| Compound | Case | Method | Remark | Result |
|---|---|---|---|---|
| the gas-phase reaction SnMe3(NEt2) → SnMe3 + NEt2 | - | a collision-limit estimate on ωB97M(2)//PBE0-D3(BJ) | not checked against measurements | log10 of the upper limit to the high-pressure-limit rate constant (s⁻¹) at 200 °C -10.4; log10 of the upper limit to the high-pressure-limit rate constant (s⁻¹) at 300 °C -5.2; log10 of the upper limit to the high-pressure-limit rate constant (s⁻¹) at 400 °C -1.6 |
| gas-phase reaction Cu(acac)(CO) → Cu(acac) + CO | acac: acetylacetonato | a collision-limit estimate on ωB97M-V//PBE0-D3(BJ) | not checked against measurements | log10 of the upper limit to the high-pressure-limit rate constant (s⁻¹) at 200 °C 2.7; log10 of the upper limit to the high-pressure-limit rate constant (s⁻¹) at 300 °C 5.3; log10 of the upper limit to the high-pressure-limit rate constant (s⁻¹) at 400 °C 7.1 |
| gas-phase reaction Ta(nBu)Cl4 → TaCl4 + nBu | - | a collision-limit estimate on r²SCAN-D4//PBE0-D3(BJ) | not checked against measurements | log10 of the upper limit to the high-pressure-limit rate constant (s⁻¹) at 200 °C -2.3; log10 of the upper limit to the high-pressure-limit rate constant (s⁻¹) at 300 °C 1.7; log10 of the upper limit to the high-pressure-limit rate constant (s⁻¹) at 400 °C 4.5 |
| gas-phase reaction SbH2Cl → SbH2 + Cl | - | a collision-limit estimate on PBE0-D3(BJ) | not checked against measurements | log10 of the upper limit to the high-pressure-limit rate constant (s⁻¹) at 200 °C -18.8; log10 of the upper limit to the high-pressure-limit rate constant (s⁻¹) at 300 °C -12.7; log10 of the upper limit to the high-pressure-limit rate constant (s⁻¹) at 400 °C -8.5 |
| gas-phase reaction SF5 → SF4 + F | - | a collision-limit estimate on ωB97M(2)//PBE0-D3(BJ) | not checked against measurements | log10 of the upper limit to the high-pressure-limit rate constant (s⁻¹) at 200 °C 0.5; log10 of the upper limit to the high-pressure-limit rate constant (s⁻¹) at 300 °C 3.4; log10 of the upper limit to the high-pressure-limit rate constant (s⁻¹) at 400 °C 5.5 |
| gas-phase reaction GeCl3(OSiH3) → GeCl2(OSiH3) + Cl | - | a collision-limit estimate on ωB97M(2)//PBE0-D3(BJ) | not checked against measurements | log10 of the upper limit to the high-pressure-limit rate constant (s⁻¹) at 200 °C -25.4; log10 of the upper limit to the high-pressure-limit rate constant (s⁻¹) at 300 °C -18.1; log10 of the upper limit to the high-pressure-limit rate constant (s⁻¹) at 400 °C -12.9 |
| the gas-phase reaction NH2F → NHF + H | - | a collision-limit estimate on CCSD(T)//PBE0-D3(BJ) | not checked against measurements | log10 of the upper limit to the high-pressure-limit rate constant (s⁻¹) at 200 °C -24.9; log10 of the upper limit to the high-pressure-limit rate constant (s⁻¹) at 300 °C -17.6; log10 of the upper limit to the high-pressure-limit rate constant (s⁻¹) at 400 °C -12.5 |
| gas-phase reaction V(NMe2)4 → V(NMe2)3 + NMe2 | - | a collision-limit estimate on r²SCAN-D4//PBE0-D3(BJ) | not checked against measurements | log10 of the upper limit to the high-pressure-limit rate constant (s⁻¹) at 200 °C -11.6; log10 of the upper limit to the high-pressure-limit rate constant (s⁻¹) at 300 °C -6.0; log10 of the upper limit to the high-pressure-limit rate constant (s⁻¹) at 400 °C -2.0 |
| gas-phase reaction Ti(NMe2)2(OH)2 → Ti(NMe2)2(OH) + OH | - | a collision-limit estimate on ωB97M-V//PBE0-D3(BJ) | not checked against measurements | log10 of the upper limit to the high-pressure-limit rate constant (s⁻¹) at 200 °C -31.9; log10 of the upper limit to the high-pressure-limit rate constant (s⁻¹) at 300 °C -23.2; log10 of the upper limit to the high-pressure-limit rate constant (s⁻¹) at 400 °C -17.1 |
| gas-phase reaction [Ga(NHtBu)3]2 → 2 Ga(NHtBu)3 | - | a collision-limit estimate on ωB97M-V//PBE0-D3(BJ) | not checked against measurements | log10 of the upper limit to the high-pressure-limit rate constant (s⁻¹) at 200 °C 3.3; log10 of the upper limit to the high-pressure-limit rate constant (s⁻¹) at 300 °C 6.6; log10 of the upper limit to the high-pressure-limit rate constant (s⁻¹) at 400 °C 9.0 |
| gas-phase reaction CuCl(CO) → CuCl + CO | - | a collision-limit estimate on ωB97M-V//PBE0-D3(BJ) | not checked against measurements; unsure, as CCSD(T) disagrees | log10 of the upper limit to the high-pressure-limit rate constant (s⁻¹) at 200 °C 0.7; log10 of the upper limit to the high-pressure-limit rate constant (s⁻¹) at 300 °C 3.6; log10 of the upper limit to the high-pressure-limit rate constant (s⁻¹) at 400 °C 5.7 |
| gas-phase reaction AlMe2 → AlMe + Me | - | a collision-limit estimate on ωB97M(2)//PBE0-D3(BJ) | not checked against measurements | log10 of the upper limit to the high-pressure-limit rate constant (s⁻¹) at 200 °C -3.4; log10 of the upper limit to the high-pressure-limit rate constant (s⁻¹) at 300 °C 0.1; log10 of the upper limit to the high-pressure-limit rate constant (s⁻¹) at 400 °C 2.6 |
| gas-phase reaction MoEt5 → MoEt4 + Et | - | a collision-limit estimate on r²SCAN-D4//PBE0-D3(BJ) | not checked against measurements; at the collision or kT/h limit | log10 of the upper limit to the high-pressure-limit rate constant (s⁻¹) at 400 °C 13.1 |
| gas-phase reaction GaMe2(SiH3) → GaMe(SiH3) + Me | - | a collision-limit estimate on PBE0-D3(BJ) | not checked against measurements | log10 of the upper limit to the high-pressure-limit rate constant (s⁻¹) at 200 °C -15.0; log10 of the upper limit to the high-pressure-limit rate constant (s⁻¹) at 300 °C -9.3; log10 of the upper limit to the high-pressure-limit rate constant (s⁻¹) at 400 °C -5.3 |
| gas-phase reaction LaCl2(OtBu) → LaCl2 + OtBu | - | a collision-limit estimate on PBE0-D3(BJ) | not checked against measurements | log10 of the upper limit to the high-pressure-limit rate constant (s⁻¹) at 200 °C -34.5; log10 of the upper limit to the high-pressure-limit rate constant (s⁻¹) at 300 °C -25.1; log10 of the upper limit to the high-pressure-limit rate constant (s⁻¹) at 400 °C -18.6 |
| gas-phase reaction [GaH2(NMe2)]2 → 2 GaH2(NMe2) | - | a collision-limit estimate on ωB97M-V//PBE0-D3(BJ) | not checked against measurements | log10 of the upper limit to the high-pressure-limit rate constant (s⁻¹) at 200 °C -1.3; log10 of the upper limit to the high-pressure-limit rate constant (s⁻¹) at 300 °C 2.3; log10 of the upper limit to the high-pressure-limit rate constant (s⁻¹) at 400 °C 4.8 |
| gas-phase reaction RhCp(C2H4)2 → Rh(C2H4)2 + Cp | - | a collision-limit estimate on ωB97M-V//PBE0-D3(BJ) | not checked against measurements; unsure, as CCSD(T) disagrees | log10 of the upper limit to the high-pressure-limit rate constant (s⁻¹) at 200 °C -16.2; log10 of the upper limit to the high-pressure-limit rate constant (s⁻¹) at 300 °C -9.9; log10 of the upper limit to the high-pressure-limit rate constant (s⁻¹) at 400 °C -5.5 |
| gas-phase reaction AsCl2(hmds) → AsCl2 + hmds | hmds: bis(trimethylsilyl)amido | a collision-limit estimate on CCSD(T)//PBE0-D3(BJ) | not checked against measurements | log10 of the upper limit to the high-pressure-limit rate constant (s⁻¹) at 200 °C -13.9; log10 of the upper limit to the high-pressure-limit rate constant (s⁻¹) at 300 °C -7.8; log10 of the upper limit to the high-pressure-limit rate constant (s⁻¹) at 400 °C -3.6 |
| gas-phase reaction SiH3(OSiH3) → SiH2(OSiH3) + H | - | a collision-limit estimate on r²SCAN-D4//PBE0-D3(BJ) | not checked against measurements | log10 of the upper limit to the high-pressure-limit rate constant (s⁻¹) at 200 °C -23.4; log10 of the upper limit to the high-pressure-limit rate constant (s⁻¹) at 300 °C -16.3; log10 of the upper limit to the high-pressure-limit rate constant (s⁻¹) at 400 °C -11.2 |
| gas-phase reaction SbCl3(PMe3) → SbCl3 + PMe3 | - | a collision-limit estimate on ωB97M-V//PBE0-D3(BJ) | not checked against measurements | log10 of the upper limit to the high-pressure-limit rate constant (s⁻¹) at 200 °C 12.9 |
| the gas-phase reaction SnCpCl3 → SnCpCl2 + Cl | - | a collision-limit estimate on CCSD(T)//PBE0-D3(BJ) | not checked against measurements | log10 of the upper limit to the high-pressure-limit rate constant (s⁻¹) at 200 °C -21.0; log10 of the upper limit to the high-pressure-limit rate constant (s⁻¹) at 300 °C -14.3; log10 of the upper limit to the high-pressure-limit rate constant (s⁻¹) at 400 °C -9.5 |
| gas-phase reaction [V(NHMe)4]2 → 2 V(NHMe)4 | - | a collision-limit estimate on ωB97M(2)//PBE0-D3(BJ) | not checked against measurements; a ground state's spin is unsure | log10 of the upper limit to the high-pressure-limit rate constant (s⁻¹) at 200 °C 11.4 |
| gas-phase reaction Zr(NMe2)3(NEt2) → Zr(NMe2)2(NEt2) + NMe2 | - | a collision-limit estimate on r²SCAN-D4//PBE0-D3(BJ) | not checked against measurements | log10 of the upper limit to the high-pressure-limit rate constant (s⁻¹) at 200 °C -18.0; log10 of the upper limit to the high-pressure-limit rate constant (s⁻¹) at 300 °C -11.4; log10 of the upper limit to the high-pressure-limit rate constant (s⁻¹) at 400 °C -6.8 |
| gas-phase reaction ZnMe(SiMe3) → ZnMe + SiMe3 | - | a collision-limit estimate on ωB97M(2)//PBE0-D3(BJ) | not checked against measurements | log10 of the upper limit to the high-pressure-limit rate constant (s⁻¹) at 200 °C -13.5; log10 of the upper limit to the high-pressure-limit rate constant (s⁻¹) at 300 °C -8.0; log10 of the upper limit to the high-pressure-limit rate constant (s⁻¹) at 400 °C -4.1 |